PBEsol gives GeHf$_{4}$Ni (#97) an elastic stiffness constant C$_{33}$ of 142.4 GPa, an elastic stiffness constant C$_{44}$ of 57.29 GPa, a polycrystalline Poisson's ratio ν (Hill average) of 0.389, a polycrystalline P-wave velocity of 3.754 km/s, a S-wave velocity of the polycrystalline material of 1.602 km/s and a Debye temperature from elastic constants of 205.2 K.
r2SCAN predicts that a neutral gallium antisite on the platinum site (Ga$_{\mathrm{Pt}}$) in FeGaPt$_{2}$ (#139) (32 atoms per supercell) has an average outward relaxation of the first-neighbor shell around the defect of -0.004 angstrom and a max. displacement of host atoms of 0.094 angstrom.
r2SCAN+D3(BJ)-ATM predicts that substitutional carbon on the oxygen site (C$_{\mathrm{O}}$) (next to 2 V) in HfO$_{7}$V$_{2}$ (#205) (1 in every 28 substituted) (remark: doubtful: differences from other cells or methods may come from unequal k-meshes, smearings or other settings) has a highest spin magnetic moment among all atomic sites of 0.991 μB.
PBEsol predicts that substitutional germanium on the gallium site (Ge$_{\mathrm{Ga}}$) (14-fold site) in Co$_{4}$Ga$_{3}$Mn (#166) (1 in every 12 substituted) (remark: doubtful: the average over energy may be far from the value at the Fermi level itself, and can even change the other way) has a spin polarisation near the Fermi level of 33.30 %.
r2SCAN gives the (10$\bar{1}$0) surface of As$_{2}$AuTi$_{6}$ (#189) (d$_{slab}$ = 18.2 Å) a surface energy per unit area of 1.96 J/m^2.
r2SCAN predicts that a neutral manganese self-interstitial (Mn$_{\mathrm{i}}$) in Cs$_{2}$Mn$_{3}$Se$_{4}$ (#72) (36-atom cell, chemical potentials of the pure elements) (remark: not the ground state) has a formation enthalpy of 1.26 eV.
HSE06 predicts that Ba$_{4}$I$_{5}$Sb (#12) has a V/N of 52.3 Å³ per atom.
HSE06 gives substitutional manganese on the platinum site (Mn$_{\mathrm{Pt}}$) in B20 AlPt (Mn doping level: 3.12%) (remark: doubtful) a net spin magnetic moment per cell of 4.425 μB.
SevenNet-0 (machine-learned potential) gives a neutral vanadium vacancy (Vac$_{\mathrm{V}}$) (site 1 of 2) in Ga$_{6}$HfV$_{6}$ (#71) (26-atom cell, chemical potentials of the pure elements) a formation enthalpy of 0.93 eV.
HISS predicts that a sheet of CuC2NH2Br (P-1) (1 layer) has an E$_{vac}$ − E$_{VBM}$ of 5.66 eV.
r2SCAN gives BaWN3 (C2/m) a formation energy per atom of -0.79 eV atom⁻¹.
vdW-DF3-opt1 gives substitutional manganese on the nickel site (Mn$_{\mathrm{Ni}}$) in GaNiRuV (#119) (1 in every 8 substituted) an electronic DOS in a window of about ±0.4 eV centered on the Fermi energy of 0.745 states/eV per atom.
vdW-DF-cx gives the (110) surface of MoReS$_{2}$Te$_{2}$ (#44) (d$_{slab}$ = 10.0 Å) (remark: doubtful: it includes the strain energy of another functional's geometry) a surface energy per unit area of 0.75 J/m^2.
PBEsol predicts that a neutral silicon vacancy (V$_{\mathrm{Si}}$) in HfSiW (#62) (24-atom cell, chemical potentials of the pure elements) has a formation enthalpy of 3.95 eV.
r2SCAN+D3(BJ) predicts that the (11-20) surface of Ti2N (P-31m) (10.2 Å film) has a work function of 3.31 eV.
r2SCAN gives the (10$\bar{1}$1) surface of Fe$_{7}$Ta$_{6}$ (#166) (d$_{slab}$ = 12.3 Å) a work function of 4.17 eV.
PBEsol gives the (110) surface of AuInPdY (#216) (d$_{slab}$ = 4.8 Å) a work function of 3.65 eV.
AM05 predicts that substitutional gold on the niobium site (Au$_{\mathrm{Nb}}$) (11-fold site) in Nb$_{5}$Si$_{3}$ (#140) (Au doping level: 10%) has an electronic DOS in a window of about ±0.4 eV centered on the Fermi energy of 0.463 states/eV per atom.
HSE06 predicts that the (110) surface of ordered Hf$_{1.5}$Zr$_{0.5}$Co (#26) (d$_{slab}$ = 11.4 Å) has a work function of 3.39 eV.
r2SCAN predicts that B2 VRu (Pm-3m) has an electronic DOS in a window of about ±0.4 eV centered on the Fermi energy of 1.564 states/eV per atom.
r2SCAN gives the (11$\bar{2}$0) surface of NiSi$_{2}$Sr (#160) (d$_{slab}$ = 3.9 Å) a surface energy per unit area of 1.02 J/m^2.
PBEsol gives the (10$\bar{1}$0) surface of H$_{6}$HfK$_{2}$ (#189) (d$_{slab}$ = 10.9 Å) a surface energy per unit area of 0.42 J/m^2.
vdW-DF predicts that the (101) surface of La5Cu4Zn (P4/mmm) (3.5 Å film) has a work function of 1.97 eV.
PBEsol predicts that the (11-20) surface of Pb4SnSSe4 (R3m) (6.4 Å film) has a surface energy per unit area of 0.49 J/m^2.
SCAN predicts that In2Ga5P2As5 (Cm) has a calculated maximum gap around the Fermi energy of 0.650 eV and a calculated HOMO-LUMO energy gap ΔE$_{HL}$ of 0.650 eV.
MS-B86bl predicts that the (010) surface of Ag$_{3}$F$_{2}$S (#71) (d$_{slab}$ = 4.9 Å) (remark: doubtful: it includes the strain energy of another functional's geometry) has a surface energy per unit area of 0.17 J/m^2.
r2SCAN predicts that a neutral Pt-on-Si antisite in CaPt2GeSi (P4/nmm) (30-atom cell) has an electronic DOS in a window of about ±0.4 eV centered on the Fermi energy of 0.445 states/eV per atom.
DD-RSH-CAM gives InGa3S4 (Cm) a calculated band gap E$_{g}$ of 2.57 eV.
r2SCAN gives Ni$_{2}$Ta$_{3}$ (#139) an a-axis lattice constant of 3.154 angstrom, a c of 15.13 angstrom, a calculated density of 14.56 g/cm3, a nearest-neighbor distance averaged over all atoms of 2.641 angstrom and a minimum distance between any two atoms of 2.583 angstrom.
PBEsol gives Al$_{3}$Fe$_{2}$Ir (#123) a V/N of 12.1 Å³ per atom.
PBEsol+DMFT predicts that substitutional aluminum on the tungsten site (Al$_{\mathrm{W}}$) in chi-Co$_{3}$W (1 in every 6 substituted) has a max. long-lived d moment (PM state) of 0.231 μB and a largest instantaneous d-shell magnetic moment of 1.456 μB.
HSE06 predicts that a (001) film of InTe$_{4}$Y$_{5}$ (around 9 Å in thickness, indices relative to the ordered structure's axes, outermost In exchanged for Tl) has a work function of 3.11 eV.